Hf2Zr3O10 (space group C2/m, monoclinic)
functional: DFT (PBEsol)
me*: 0.82 mₑ

GaAl2P3 (space group I-4m2, tetragonal)
functional: rSCAN
remark: doubtful
me*: 0.34 mₑ

TiSi2C3 (space group P3m1, trigonal)
functional: GLLB-SC
me*: 0.74 mₑ

MgCdZnTe3 (space group P3m1, trigonal), +1% biaxial strain in the (0001) plane
functional: r2SCAN meta-GGA
me*: 0.14 mₑ

Sn3CdS4 (space group C2/m, monoclinic)
functional: rev-vdW-DF2
remark: doubtful: the gap is so narrow that the bands may be inverted
me*: 0.58 mₑ

SnGe2SiO8 (space group Pmmm, orthorhombic)
functional: DFT (PBE)
me*: 0.22 mₑ

ScBiAl2O6 (space group R3)
functional: mBJ
me*: 0.65 mₑ

BaSrHfPbO6 (space group F-43m)
functional: RPBE
me*: 0.32 mₑ

AlB2N2P (space group Cm)
functional: r²SCAN+D3(BJ)
me*: 0.78 mₑ

Bi2ScSbSe2Te4, free-standing 2D crystal, +6% biaxial strain in its plane
functional: GLLB-SC
me*: 0.22 mₑ

AlGa3O6 (space group Cm), +2% biaxial strain in the (010) plane, other dimensions held
functional: PBE+D3(BJ)
me*: 0.26 mₑ

Al2AsP (space group P3m1, trigonal)
functional: DFT (PBEsol)
me*: 0.32 mₑ

W2Mo2SSe7 (space group P3m1)
functional: GFN1-xTB (tight binding)
remark: doubtful
me*: 1.06 mₑ

PbZnS2 (space group P63mc, hexagonal), on the lattice of PbZnSe2
functional: rVV10
me*: 0.36 mₑ

HfZrO4 (space group P-4m2), at 2 GPa
functional: rev-vdW-DF2
me*: 0.87 mₑ

MgZnSe2 (space group Cm, monoclinic)
functional: DFT (PBEsol)
me*: 0.14 mₑ

KLaTi2O6 (space group P4/mmm, tetragonal)
functional: DFT-LDA
me*: 0.58 mₑ

HfTiO4 (space group I-4m2, tetragonal), +2.25% shear strain between [110] and [001]
functional: DFT (PBEsol)
remark: doubtful: the cells may differ in a second way, such as a distortion that only some of them made, so their differences needn't come from the stated change
me*: 0.97 mₑ

willemite-II Si3N4, +3% uniaxial strain along [001]
functional: GFN1-xTB (tight binding)
me*: 0.75 mₑ
experiment: Si3N4 (amorphous): electron mass = 0.5 m_e (film, approximate value)

Sr2ZrHfO6 (space group Pmm2, orthorhombic)
functional: DFT (PBEsol)
me*: 0.57 mₑ

Ge2Y2O5 (space group P-3m1)
functional: r²SCAN+rVV10
me*: 0.44 mₑ

Cd2SSe (space group Cm, monoclinic)
functional: DFT-LDA
me*: 0.08 mₑ

cubic KCdF3, at 6 GPa
functional: GLLB-SC
me*: 0.52 mₑ

RbBiTe2 (space group P63/mmc, hexagonal)
functional: DFT (PBEsol)
me*: 0.14 mₑ

CsLiSnN2 (space group P-4m2, tetragonal)
functional: DFT (PBE)
me*: 0.22 mₑ

RbNaPb2Cl6 (space group P4/mmm, tetragonal), at 1.5 GPa
functional: DFT-LDA
me*: 0.56 mₑ

GaAlN2 (space group P3m1, trigonal), +0.8% biaxial strain in the (0001) plane
functional: revPBE+D3(BJ)
me*: 0.25 mₑ

Sn3SeO6 (space group P-1), +1.6% biaxial strain in the (001) plane
functional: rev-vdW-DF2
me*: 0.63 mₑ

B6N5P (space group R32), at 2 GPa
functional: GFN1-xTB (tight binding)
me*: 1.20 mₑ

SrAgSH (space group P4/nmm), on the lattice of SrAgSF
functional: LAK
me*: 0.34 mₑ

Zn2GeSiN4 (space group P21, monoclinic)
functional: DFT (PBEsol)
me*: 0.26 mₑ

PbSnF2Cl2 (space group P4mm)
functional: DFT (PBEsol)
me*: 0.44 mₑ